Zn2STe (#156), +2% biaxial strain in the (0001) plane by DFT (PBEsol) → elastic modulus C33 110.5 GPa, elastic modulus C44 22.36 GPa, E_strain 5.699 meV per atom, mean in-plane stress σ∥ (positive = tensile) 2.245 GPa, νH 0.292, polycrystalline P-wave velocity 4.183 km/s
3R delafossite YCuO2 by DFT (PBEsol) → elastic modulus C33 288.7 GPa, elastic modulus C44 14.00 GPa, νH 0.372
Cu2Sb (P4/nmm) by DFT (PBEsol) → elastic modulus C33 191.7 GPa, elastic modulus C44 43.41 GPa, νH 0.327, polycrystalline P-wave velocity 4.380 km/s, isotropic aggregate VS 2.224 km/s, ΘD (elastic) 295.7 K
Ta2Si (#140) by DFT (PBEsol) → elastic modulus C33 354.0 GPa, elastic modulus C44 135.6 GPa, νH 0.283, polycrystalline P-wave velocity 5.302 km/s, isotropic aggregate VS 2.916 km/s, ΘD (elastic) 385.4 K
MgGeO2 (#166) by DFT (PBEsol) → elastic modulus C33 277.3 GPa, elastic modulus C44 53.90 GPa, νH 0.300, polycrystalline P-wave velocity 6.812 km/s, isotropic aggregate VS 3.643 km/s, ΘD (elastic) 540.3 K
CuAu-ordered InGaP2 (#115), +1.5% biaxial strain in the (001) plane by DFT (PBEsol) → elastic modulus C33 102.5 GPa, elastic modulus C44 52.26 GPa, E_strain 2.989 meV per atom, mean in-plane stress σ∥ (positive = tensile) 1.493 GPa, νH 0.261, polycrystalline P-wave velocity 5.252 km/s
rhombohedral Al4C3 (R-3m), +1.6% uniaxial strain along [0001] by DFT (PBEsol) → elastic modulus C33 338.0 GPa, elastic modulus C44 101.6 GPa, E_strain 3.065 meV per atom, uniaxial stress (tension positive) 5.442 GPa, νH 0.213, polycrystalline P-wave velocity 10.21 km/s
ZnAl2Se4 (I-4) by DFT (PBEsol) → elastic modulus C33 65.09 GPa, elastic modulus C44 36.30 GPa, νH 0.249, polycrystalline P-wave velocity 4.191 km/s, isotropic aggregate VS 2.421 km/s, ΘD (elastic) 279.1 K
TaWMoP3 (#156) by DFT (PBEsol) → elastic modulus C33 488.0 GPa, elastic modulus C44 200.3 GPa, polarization-averaged intraband plasma energy 4.575 eV, ħω_p,ab 4.224 eV, intraband plasma frequency ωp (E ∥ c) 5.208 eV, bulk resistivity × MFP, directional mean 12.70 10⁻¹⁶ Ω m²
TiMo5Pt2 (#115) by DFT (PBEsol) → elastic modulus C33 454.3 GPa, elastic modulus C44 71.92 GPa, νH 0.336, polycrystalline P-wave velocity 5.643 km/s, isotropic aggregate VS 2.802 km/s, ΘD (elastic) 377.5 K
ScGaN2 (#166) by DFT (PBEsol) → elastic modulus C33 428.9 GPa, elastic modulus C44 84.76 GPa, νH 0.292, polycrystalline P-wave velocity 7.905 km/s, isotropic aggregate VS 4.284 km/s, ΘD (elastic) 654.9 K
BGaP2 (#115) by DFT (PBEsol) → elastic modulus C33 229.1 GPa, elastic modulus C44 100.6 GPa, νH 0.213, HV (empirical estimate) 12.66 GPa, polycrystalline P-wave velocity 7.747 km/s, isotropic aggregate VS 4.680 km/s